Computed values

With PBE, we obtain for Mo3Fe3Ge2 (Pmmm) a calculated band gap of 0.00 eV.